First-principles data

We ran r2SCAN with HSE06 band edges + a hydrogenic model with r2SCAN's band mass on Er on Zn's site in ZnInGaO4 (R3m) (in the growth that favours it most, with chemical potentials relative to the elements of -5.07 eV for Er and -0.21 eV for Zn) (remark: the guest's 4f shell is frozen; not checked against measurements) and found that its formation energy with Fermi level at valence band top (charge 0) is 0.92 eV.

We ran r2SCAN with HSE06 band edges on a carbon-on-oxygen substitution in rutile TiO2 (P42/mnm) (under the most favourable growth conditions for the dopant, Δμ_C = 0 eV and Δμ_O = -3.71 eV relative to the elemental phases) (remark: an unsure finite-size correction; not checked against measurements) and found that its formation energy with Fermi level at valence band top (charge +6) is -12.78 eV and its formation energy with Fermi level in mid gap is -2.64 eV.

When an interstitial molybdenum atom in B-Ta2O5 (C2/c) (Δμi = 0 for all elements, relative to the elemental phases) is calculated with HSE06 (remark: a lower state may be missing; a hybrid suits this metal reservoir poorly; not checked against measurements), the formation energy with Fermi level at valence band top (charge +1) is -1.54 eV and the formation energy with Fermi level at valence band top (charge 0) is 2.24 eV.

We ran r2SCAN+rVV10 with HSE06 band edges on an interstitial boron atom in zinc-blende AlSb (under the most favourable growth conditions for the dopant, Δμ_B = 0 eV relative to the elemental phase) (remark: a lower state may be missing; the defect may not keep this charge in a larger cell; not checked against measurements) and found that its formation energy with Fermi level at valence band top (charge +3) is 4.16 eV.

We ran r2SCAN with HSE06 band edges on As on Li's site in ferroelectric LiTaO3 (R3c) (in the growth that favours it most, with chemical potentials relative to the elements of 0 eV for As and -2.81 eV for Li) (remark: not checked against measurements) and found that its formation energy with Fermi level at valence band top (charge +4) is -10.66 eV, its formation energy with Fermi level at valence band top (charge +3) is -7.15 eV, its formation energy with Fermi level at valence band top (charge +2) is -4.82 eV and its formation energy with Fermi level in mid gap is 0.21 eV.

When Ge on Nb's site in ferroelectric LiNbO3 (R3c) (in the growth that favours it most, with chemical potentials relative to the elements of -3.27 eV for Ge and -7.58 eV for Nb) is calculated with r2SCAN with HSE06 band edges (remark: not checked against measurements), the formation energy with Fermi level at valence band top (charge +3) is -1.50 eV, the formation energy with Fermi level at valence band top (charge +2) is -0.16 eV, the formation energy with Fermi level at valence band top (charge +1) is 1.29 eV, the formation energy with Fermi level at valence band top (charge 0) is 2.42 eV, the formation energy with Fermi level at valence band top (charge -1) is 3.64 eV and the formation energy with Fermi level in mid gap is 1.12 eV.

We ran HSE06 on Co on Be's site in wurtzite BeO (P63mc) (with the pure elements as reservoirs) (remark: a hybrid suits this metal reservoir poorly; not checked against measurements) and found that its formation energy with Fermi level at valence band top (charge -3) is 28.21 eV.

When Pd on Y's site in cubic Y2O3 (Ia-3) (on the 8a site with 6 O neighbours at a mean 2.28 Å, in the growth that favours it most, with chemical potentials relative to the elements of -0.11 eV for Pd and -8.04 eV for Y) is calculated with r2SCAN with HSE06 band edges (remark: not checked against measurements), the formation energy with Fermi level at valence band top (charge +3) is -0.53 eV, the formation energy with Fermi level at valence band top (charge +1) is -0.83 eV, the formation energy with Fermi level at valence band top (charge 0) is 1.57 eV, the formation energy with Fermi level at valence band top (charge -1) is 4.26 eV, the formation energy with Fermi level at valence band top (charge -2) is 8.25 eV and the formation energy with Fermi level at valence band top (charge -3) is 12.33 eV.

When a tin-on-indium substitution in zinc-blende InP (F-43m) (under the most favourable growth conditions for the dopant, Δμ_Sn = 0 eV and Δμ_In = -0.58 eV relative to the elemental phases) is calculated with r2SCAN+rVV10 with HSE06 band edges (remark: not checked against measurements), the formation energy with Fermi level at valence band top (charge +1) is -0.78 eV and the formation energy with Fermi level in mid gap is -0.08 eV.

We ran r2SCAN with HSE06 band edges on a tungsten-on-scandium substitution in monoclinic Al7ScN8 (Cm) (ordered alloy, at the chemical-potential limit that minimizes the defect formation energy, μ_W = 0 eV and μ_Sc = -3.33 eV referenced to the elements) (remark: the host itself is unstable; the chemical potentials are unsure; not checked against measurements) and found that its formation energy with Fermi level at valence band top (charge +2) is -3.83 eV, its formation energy with Fermi level at valence band top (charge +1) is -1.22 eV, its formation energy with Fermi level at valence band top (charge 0) is 2.98 eV, its formation energy with Fermi level at valence band top (charge -1) is 7.96 eV, its formation energy with Fermi level at valence band top (charge -2) is 13.00 eV and its formation energy with Fermi level in mid gap is 1.46 eV.

When Ga on Zr's site in HfZrO4 (P-1) (an ordered alloy, in the growth that favours it most, with chemical potentials relative to the elements of -3.57 eV for Ga and -9.04 eV for Zr) is calculated with r2SCAN with HSE06 band edges (remark: not checked against measurements), the formation energy with Fermi level at valence band top (charge +1) is 1.58 eV, the formation energy with Fermi level at valence band top (charge -1) is 3.56 eV, the formation energy with Fermi level at valence band top (charge -2) is 8.81 eV, the formation energy with Fermi level at valence band top (charge -3) is 14.11 eV and the formation energy with Fermi level in mid gap is 0.87 eV.

When an interstitial phosphorus atom in monoclinic HfO2 (P21/c) (Δμi = 0 for all elements, relative to the elemental phases) is calculated with HSE06 (remark: a lower state may be missing; an unsure finite-size correction; not checked against measurements), the formation energy with Fermi level at valence band top (charge +5) is -9.53 eV.